Calculations on the gas-phase reaction Cu(Me-amd)2 → Cu(Me-amd) + Me-amd (Me-amd: N,N'-dimethylacetamidinato) with r2SCAN-D4//PBE0-D3(BJ) (remark: not checked against measurements) yield a BDE at 298 K of 292.4 kJ mol⁻¹.
With r2SCAN-D4//PBE0-D3(BJ), we obtain for the gas-phase reaction Ru(C2H4)(CO)4 → Ru(C2H4)(CO)3 + CO (remark: this method missed its lab check) a BDE at 298 K of 151.0 kJ mol⁻¹.
Calculations on the gas-phase reaction BBr2 → BBr + Br with CCSD(T)//PBE0-D3(BJ) (remark: not checked against measurements) yield a BDE at 298 K of 257.7 kJ mol⁻¹.
With PBE0-D3(BJ), we obtain for the gas-phase reaction Zr(NMe2)3(hfac) → Zr(NMe2)3 + hfac (hfac: hexafluoroacetylacetonato) (remark: not checked against measurements) a BDE at 298 K of 518.4 kJ mol⁻¹ and a reaction entropy at a temperature of 298 K and a pressure of 1 bar of 213 J/(mol K).